First-principles data

When Si3N4 (amorphous) is measured, the band gap is 5.0 eV (approximate value). When willemite-II trisilicon tetranitride is calculated with revPBE+D3(BJ), the computed band gap is 4.09 eV.